Simulation summary

Within r²SCAN, BiLaO4 (C2/c) is found to have a density of 7.67 g/cm³, an energy above competing phases of 18 meV/atom and a cohesive energy of 5.09 eV/atom. Within r2SCAN+rVV10, Y3C2 (P-3m1) is found to have a density of 4.60 g/cm³, a cohesive energy of 6.12 eV/atom and a states at Fermi level of 0.35 per eV per atom. Within r²SCAN, SnRu2Sc3Cs (I4/mmm) (without spin polarization) is found to have a density of 4.69 g/cm³, a cohesive energy of 4.60 eV/atom and a states at Fermi level of 0.653 per eV per atom. Within r²SCAN, Al8Ni14CsP2 (P4/mmm) is found to have a density of 6.09 g/cm³, an energy above competing phases of 37 meV/atom, a cohesive energy of 4.62 eV/atom and a states at Fermi level of 0.45 per eV per atom. Within r²SCAN, Al19Ni8Li9 (P-31m) (without spin polarization) is found to have a density of 3.79 g/cm³, a cohesive energy of 3.76 eV/atom and a states at Fermi level of 0.193 per eV per atom. Within r²SCAN, WSrO4 (P4/nbm) is found to have a density of 6.38 g/cm³, an energy above competing phases of 46 meV/atom and a cohesive energy of 6.37 eV/atom. Experiment gives WSrO4 (scheelite, I41/a) a density of 6.35 g/cm³ (calculated from X-ray cell). Within r²SCAN, Nb8O14H (P2/m) is found to have a density of 5.66 g/cm³, an energy above competing phases of 56 meV/atom, a cohesive energy of 6.59 eV/atom and a states at Fermi level of 0.25 per eV per atom. Within r2SCAN+rVV10, Mg2BiTe2 (P-3m1) is found to have a density of 5.03 g/cm³, an energy above competing phases of 86 meV/atom and a cohesive energy of 2.96 eV/atom. Mg3Pt5B (P-62m) was studied in r²SCAN, where its density equals 13.41 g/cm³, its energy above competing phases equals 36 meV/atom, its cohesive energy equals 5.13 eV/atom and its states at Fermi level equals 0.25 per eV per atom. GaHgCa2 (P2_1/m) was studied in r²SCAN, where its density equals 5.43 g/cm³, its energy above competing phases equals 43 meV/atom, its cohesive energy equals 2.39 eV/atom and its states at Fermi level equals 0.57 per eV per atom. Within r2SCAN+U, Ca6CoFeSe8O24 (I-4) is found to have a density of 3.50 g/cm³ and an energy above competing phases of 10 meV/atom. Al2MgO4 spinel (Fd-3m) was studied in r²SCAN, where its density equals 3.58 g/cm³, its energy above competing phases equals -41 meV/atom and its cohesive energy equals 6.15 eV/atom. When Al2MgO4 (Fd-3m) is measured, the density is 3.6 g/cm³ (spinel, 298 K) and the cohesive energy is 6.101 eV per atom. Na2SbAsO6 (Imma) was studied in r²SCAN, where its density equals 4.62 g/cm³, its energy above competing phases equals 83 meV/atom and its cohesive energy equals 4.10 eV/atom. GaCsSe2-mC16 was studied in r2SCAN+rVV10, where its density equals 4.50 g/cm³, its energy above competing phases equals 24 meV/atom and its cohesive energy equals 3.46 eV/atom. Within r2SCAN+rVV10, Hf3ScCsN5 (P2/m) is found to have a density of 9.59 g/cm³, an energy above competing phases of 27 meV/atom, a cohesive energy of 6.70 eV/atom and a states at Fermi level of 0.13 per eV per atom. Within r²SCAN, Nb10Si6P (P-31m) (no spin) is found to have a density of 6.94 g/cm³, a cohesive energy of 6.38 eV/atom and a states at Fermi level of 0.539 per eV per atom. Within GGA-PBEsol, Sn2V2TaC2 (P-3m1) is found to have a density of 9.06 g/cm³, an energy above competing phases of 63 meV/atom and a states at Fermi level of 0.78 per eV per atom. Within r²SCAN, Sc2NS (P6_3/mmc) is found to have a density of 3.93 g/cm³, a cohesive energy of 6.07 eV/atom and a states at Fermi level of 0.416 per eV per atom. Fe2ZrSi2 (I4/mmm) was studied in r²SCAN, where its density equals 6.04 g/cm³, its energy above competing phases equals -18 meV/atom and its states at Fermi level equals 0.51 per eV per atom. Zr6FeBr12 (R-3) was studied in r2SCAN+rVV10, where its density equals 4.99 g/cm³, its energy above competing phases equals 59 meV/atom, its cohesive energy equals 4.48 eV/atom and its states at Fermi level equals 0.27 per eV per atom. In8Sc7LaF48 (R-3) was studied in r2SCAN0, where its density equals 3.65 g/cm³ and its energy above competing phases equals 19 meV/atom. Ta3S (P4/nmm) was studied in r2SCAN+rVV10, where its density equals 13.85 g/cm³, its cohesive energy equals 7.56 eV/atom and its states at Fermi level equals 0.56 per eV per atom. Within GGA-PBEsol, Re4LaGe2 (Pnnm) is found to have a density of 14.39 g/cm³, an energy above competing phases of 128 meV/atom and a states at Fermi level of 0.49 per eV per atom. CoWSi (Ama2) was studied in r²SCAN, where its density equals 12.54 g/cm³, its energy above competing phases equals -67 meV/atom, its cohesive energy equals 6.17 eV/atom and its states at Fermi level equals 0.22 per eV per atom. Nb11HfN20 (Pm) was studied in r²SCAN, where its density equals 5.93 g/cm³, its energy above competing phases equals 39 meV/atom, its cohesive energy equals 6.48 eV/atom and its states at Fermi level equals 0.23 per eV per atom. IrCoSi2 (P2_1/m) was studied in r²SCAN, where its density equals 10.01 g/cm³, its energy above competing phases equals 50 meV/atom, its cohesive energy equals 5.85 eV/atom and its states at Fermi level equals 0.27 per eV per atom. Within r²SCAN, Sc2Hf8Sn2N9 (P4/mmm) is found to have a density of 10.80 g/cm³, an energy above competing phases of 69 meV/atom, a cohesive energy of 6.86 eV/atom and a states at Fermi level of 0.28 per eV per atom. BaCu3Ni3MnP8O28 (P2) was studied in r2SCAN+U, where its density equals 4.23 g/cm³. Within r²SCAN, leiteite (ZnAs2O4) is found to have a density of 4.51 g/cm³, an energy above competing phases of -5 meV/atom and a cohesive energy of 4.06 eV/atom. Measurements on it find a density of 4.62 g/cm³ (leiteite, single crystal). Within r²SCAN, BaGe4O9 (C2) (no spin) is found to have a density of 5.20 g/cm³ and a cohesive energy of 5.15 eV/atom. Experimentally, BaGe4O9 (hexagonal) has a density of 5.09 g/cm³. Within r2SCAN+rVV10, LaBa3LiTeO8 (Cmcm) is found to have a density of 6.29 g/cm³, an energy above competing phases of 25 meV/atom and a cohesive energy of 5.40 eV/atom. Within r2SCAN+D3, Hg3Cu (P6_3/mcm) is found to have a density of 12.86 g/cm³ and a states at Fermi level of 0.286 per eV per atom.